With PBEsol on r²SCAN+rVV10 geometries, we obtain for a free-standing (100) slab of polar orthorhombic (Pca21) Hf0.5Zr0.5O2 with 6 cation layers (polar axis c, Hf and Zr in alternate planes, 1×2 cell, bare, doped with 1 Ba for Hf and 1 O vacancy per 51 Å² cell, dopants in the second cation layer at the face with the lower vacuum level before doping) (remark: the same calculation in r2SCAN+rVV10 missed its lab check; includes a lasting rearrangement of the host) a segregation energy from the film's middle (negative if favorable) of -0.779 eV per Ba. With r²SCAN+rVV10, we obtain for a free-standing α-PbO2-type (Pbcn) GeO2(110) slab with 2 cation layers (indexed on a 4.3 × 5.3 × 4.8 Å cell, bare) (remark: not checked against measurements) a mean cation Bader charge in cation layer 1 (counted from the surface, mean of both faces) of 2.52 e. Calculations on an Ir_Ti center in rutile (titanium dioxide) (charge 0, spin 1/2, about C2h symmetry, nucleus: O with 1 Ir at 1.96 Å and 2 Ti at 1.97 to 1.98 Å, 1.96 Å from the atom with the most spin, mean of 2 alike) with r²SCAN on HSE06 geometries (remark: in a test radical the isotropic part was over 25% off the all-electron value) yield an isotropic ¹⁷O hyperfine coupling a of -9.18 MHz and an axial ¹⁷O hyperfine coupling b (A∥ = a + 2b) of -12.6 MHz. With DFT-HSE06, we obtain for Al on Si's site with added H near the interface of nitrided SiO2 on the polar faces of 4H-SiC (0.5 Å into the 4H-SiC from interface 1, the Si face, (0001), of 4H-SiC against nitrided SiO2) (remark: one site in one model; its depth differs with its charge; not checked against measurements) a binding energy (positive if bound) relative to interstitial H 4.9 Å into the 4H-SiC (Fermi level at the VBM of 4H-SiC) of 2.80 eV and a binding energy (positive if bound) relative to interstitial H 4.9 Å into the 4H-SiC (Fermi level at mid-gap of 4H-SiC) of 3.01 eV. Calculations on an ordered monolayer of the phosphonic acid C10H6F17O3P (R-PO(OH)2 → RPO3H* + H*, R = 1H,1H,2H,2H-perfluorodecyl, H* on a surface anion) on adsorbate-free hexagonal-phase La2O3(0001) (2.49 molecules per nm², 1 per cell) with optB88-vdW on rev-vdW-DF2 geometries (remark: not checked against measurements; protons moved, so the layer isn't quite the equation's product; includes a rearrangement of the surface) yield a reaction energy per molecule (from the uncoated surface and the gas, negative if favourable) of -4.79 eV. With DFT-r2SCAN, we obtain for Cd on In's site next to P on In's site in zinc-blende InP in F-43m (charge -1, atom: P with 3 In at 2.52 to 2.53 Å, 2.3 Å from the defect) a Bader charge of P (ground state) of -0.74 e and a change in the Bader charge of P (from the perfect crystal) of 0.08 e. With transition-state theory on rev-vdW-DF2//r²SCAN+rVV10, we obtain for the etch step (*N)2(*NH)SiF + HF(g) + iPrOH(g) → (*N)2SiF2···*NH2 + CH3(CH(CH3)(OH))(g) (HF adding across the Si-N back bond (to *NH), with iPrOH as the proton's relay) on Si3N4(0001) (β phase) covered by NH2 at 6.0 per nm² and NH at 6.0 per nm² (1.50 nm² cell) (remark: r2SCAN+rVV10 missed its lab check on barriers; the products lie above the transition state) a log10 of the rate constant of crossing the barrier in s⁻¹ (from the adsorbed state, 25 °C) of -6.4, a log10 of the rate constant of crossing the barrier in s⁻¹ (from the adsorbed state, 250 °C) of 1.7 and a log10 of the rate constant of crossing the barrier in s⁻¹ (from the adsorbed state, 600 °C) of 6.0. With HSE06 ΔSCF, we obtain for an In atom (bonded to 1 N at 2.10 Å and 4 O at 2.14 to 2.18 Å; bonded to the added N; 0.1 Å into the amorphous InGaZnO4 from the interface) at an O vacancy with added N (charge 0; spin moment 1 μB; 1.8 Å into the amorphous SiO2 from the interface) in a stack of SiO2 on InGaZnO4 (both amorphous, model 2) (remark: atoms' shifts narrowly missed their lab check; one small model of the interface; the mean of any spin-split line) a core-level In 3d binding-energy shift (relative to the mean line inside the amorphous InGaZnO4 without the defect) of -0.01 eV. Calculations on Mg_Ga defect close to the pseudomorphic Al0.25Ga0.75N-on-GaN(0001) interface (4.0 Å into the Al0.25Ga0.75N from interface 1, the Ga face, (0001), of GaN against Al0.25Ga0.75N) with DFT-HSE06 (remark: one site in one model; this method missed its lab check) yield a transition level above valence band of GaN (0/-1) of 0.13 eV. With DFT-HSE06, we obtain for Zn on In's site in bixbyite In2O3 in Ia-3 (C2-symmetric In site, charge +3, 2 unpaired electrons) a distance from Zn to O (the 2 nearest O) of 1.94 Å, a distance from Zn to O (the 3rd to 4th nearest O) of 2.00 Å and a distance from Zn to O (the 5th to 6th nearest O) of 2.37 Å. Calculations on hexagonal AlN (P63mc) with Ge substituting for 2.78% of the Al atoms (1.3×10²¹ cm⁻³) (periodic array of neutral dopants, at the undoped r2SCAN lattice, no spin-orbit coupling) with HSE06 on r²SCAN geometries (remark: not checked against measurements) yield a calculated band gap of the undoped host of 5.582 eV and a calculated gap between the doped cell's filled and empty bands (at the sampled k-points) of 0.915 eV. With r²SCAN+rVV10, we obtain for Ir(100) slab, initially bare, with Br surface coverage of 0.9 atoms per square nanometre (1.18 nm² cell) a mean Bader charge (added Br bonded to 4 Ir) of -0.22 e and a mean Br-Ir bond length (added Br bonded to 4 Ir) of 2.667 Å. With rev-vdW-DF2, we obtain for the band of the bend of GeH bonded to Ge and two Si (2 modes per cell) at the reacting site before the step Br* + H* → HBr(g) (at two bonded surface atoms (Ge-Br and Ge-H)) on Si(110) with adsorbed H covering the rest of the surface (1.3 nm² cell) a harmonic wavenumber (intensity-weighted mean) of 550 cm-1. Calculations on a Cl atom (in ClH2Si; bonded to Si; accepting 2 H bonds from N) of the adsorbed product of the step N-H* + SiH2Cl2 → N-SiH2Cl* + HCl on TiN(111), with a full layer of NH in the places of the next N (coverage 1.08 per nm²) with r²SCAN on r²SCAN+rVV10 geometries (remark: an idealized termination; the product may have lower forms) yield a Bader charge of Cl (ground state) of -0.78 e. With r²SCAN+rVV10//rev-vdW-DF2, we obtain for dissociation of adsorbed Ir(PF3) into adsorbed Ir and adsorbed PF3 on Si-terminated IrSi(011) (axes b < a < c) precovered with 16.5 Si atoms/nm² (1.57 nm² cell) (remark: the same calculation in rev-vdW-DF2 missed its lab check on clean surfaces' barriers; the surface itself rearranges; the layer rearranges into a higher form than its reference, and a lower one may exist; only an estimate, as no saddle converged) an activation barrier from the adsorbed reactant of 1.43 eV. Calculations on vacancy-assisted Rh migration in tungsten carbide (WC) in P-6m2, hexagonal (on C's site, paired with a vacancy of C) with DFT-r2SCAN yield a Bader charge of Rh (in the lowest state) of -0.64 e, a magnetic moment of Rh (in the lowest state) of 0 μB, a relaxation volume (in the lowest state) of 11.2 Å³, a shortest Rh-W distance (in the lowest state) of 2.36 Å and a shortest Rh-C distance (in the lowest state) of 2.41 Å. Calculations on Y_Hf-Si_Hf in hafnium oxide (HfO2) in Pca2_1, orthorhombic (charge -1, C1 symmetry, local vibrational mode: the 3rd highest of 3, mainly a stretch of O-Si) with DFT-r2SCAN (remark: its lab check passed, but had no case like this; may lie within the host's longitudinal optical band) yield a harmonic wavenumber of 815 cm-1 and a harmonic wavenumber (³⁰Si in place of ²⁸Si at the defect's Si) of 812 cm-1. With HSE06-D3(BJ)//r²SCAN+rVV10, we obtain for the reaction CH3* + H* → CH4(g) (recombinative desorption) at two bonded surface atoms (Ga-CH3 and P-H) on otherwise clean GaAs(110) (1.35 nm² cell) (remark: r2SCAN+rVV10 missed its lab check on barriers; a higher saddle may lie on the way) an activation barrier of 1.93 eV and a reverse barrier (from the adsorbed products) of 1.91 eV. Calculations on co-substituted orthorhombic HfO2 (space group Pbcn, No. 60) with 3.12% Y occupancy of the cation sites and 1.56% H occupancy of the anion sites (stress-free, one quasi-random Hf31YO63H cell) with r²SCAN+rVV10 yield an effective coordination number of Y of 5.9, a mean bond length of Y of 2.220 Å, an effective coordination number of Hf of 5.8, a mean bond length of Hf of 2.080 Å, an effective coordination number of O of 2.9 and a mean bond length of O of 2.082 Å. With HSE06 ΔSCF on r²SCAN geometries, we obtain for V_P-N_P in cubic gallium phosphide (charge -1, atom: P with 4 Ga at 2.34 to 2.44 Å, 3.8 Å from the defect) (remark: such values missed their lab check, which had only other elements; one k-point can split like atoms by about 0.3 eV) a core-level P 2p binding-energy shift (relative to the perfect crystal) of -0.49 eV. With PBEsol ΔSCF on r²SCAN+rVV10 geometries, we obtain for a surface N atom (bonded to 3 Ga, and to B of the adsorbate; level with the adsorbate-free surface's top heavy atom) beside reacted B2H6 (rearranged) on pristine GaN(10-10) (coverage 1.01 per nm²) (remark: its lab check passed, but had no case like this; other products may be lower) a core-level N 1s binding energy (from the vacuum level of the adsorbate-free surface, calibrated to one measured line) of 402.34 eV and a core-level N 1s binding-energy shift (relative to the substrate's own line) of 0.26 eV. With rev-vdW-DF2//r²SCAN+rVV10, we obtain for the reaction CdCl2* → Cd vacancy + CdCl2(g) at a top Cd atom (originally bonded to 7 F) on CdF2(111) (1.50 nm² cell) (remark: not checked against measurements) a desorption energy of the etch product of 3.65 eV. Calculations on V_O-La_Zr in monoclinic zirconia (charge 0, spin 1/2, on the O site with 3 Zr at a mean 2.09 Å, about C1 symmetry, nucleus: O with 4 Zr at 2.09 to 2.28 Å, 2.09 Å from the atom with the most spin) with DFT-HSE06 yield a principal ¹⁷O hyperfine value (smallest in size) of -5.10 MHz, a principal ¹⁷O hyperfine value (middle in size) of -5.22 MHz, a principal ¹⁷O hyperfine value (largest in size) of -9.61 MHz and a core-polarization part of the isotropic ¹⁷O hyperfine coupling of 0.89 MHz. Calculations on migration of the O atom deeper into Pt at its (111) surface (the most weakly bound atom of an adsorbed layer of 10.6 O atoms/nm² (5 per cell), with the others left on the surface, from its most stable site on the surface to that up to 2.15 Å deep) with RPBE on rescaled rev-vdW-DF2 geometries (remark: not checked against measurements; the layer reconstructs the surface, and other reconstructions may be lower) yield an overall barrier (without zero-point energy) of 1.79 eV.